Compound, Symmetry, System, Method, Remark, Result
argutite (germania), -, "Vac_O, charge +2, atom: O with 3 Ge at 1.82 to 2.14 Å, 2.2 Å from the defect", r2SCAN ΔSCF, such values missed their lab check, O 1s core-level shift (CLS) referenced to the ideal bulk crystal 1.16 eV; initial-state O 1s binding-energy shift with respect to the pristine crystal 1.32 eV; final-state contribution to the O 1s core-level shift relative to the perfect crystal -0.16 eV
2H-tungsten disulfide, -, "H_i, 2H polytype, at the measured lattice, charge -1, atom: S with 1 H at 1.47 Å and 3 W at 2.42 to 2.71 Å, 1.5 Å from the defect", PBEsol ΔSCF on r2SCAN geometries, "such values missed their lab check, which had only other elements", S 2p core-level shift (CLS) referenced to the ideal bulk crystal -0.16 eV
gaseous SiF3(OiPr)⁻, -, "doublet, anion of: trifluoro(isopropoxy)silane", ωB97X-D3(BJ), the ion is at best metastable, highest F Hirshfeld spin population 0.11; Hirshfeld ρ_spin(OiPr) 0.05
aluminum nitride, "P63mc, #186", "Mn_Al at the (0001) I2 stacking fault, charge -1", DFT (r2SCAN), not checked against measurements, "dopant segregation energy at the site closest to the fault plane, taken from the side of the polar fault with the lower dopant energy, negative values meaning segregation is favored 0.063 eV; dopant segregation energy at the most favorable site near the fault, taken from the side of the polar fault with the lower dopant energy, negative values meaning segregation is favored -0.047 eV"